{"compound": "baddeleyite (zirconium dioxide)", "system": "Te_O, +2 charge state, on the oxygen site with 3 zirconium neighbors between 2.05 and 2.16 Å", "method": "r2SCAN meta-GGA", "remark": "such values missed their lab check, which had only other elements", "Zr 3d binding energy shift from the defect-free crystal in the initial-state approximation, for one atom 2.5 Å from the defect centre (lower value of 2 site types at this distance) [eV]": 0.10, "initial-state chemical shift of the zirconium 3d binding energy, referenced to the perfect lattice, for the atom with the higher value of 2 distinct kinds lying 2.5 Å from the centre of the defect [eV]": 0.17, "defect-induced change in the 3d binding energy of one zirconium atom 2.6 Å from the center of the defect (initial-state model, relative to the perfect crystal) [eV]": 0.65, "defect-induced change in the 3d binding energy of one zirconium atom 3.3 Å from the center of the defect (initial-state model, relative to the perfect crystal) [eV]": 0.32}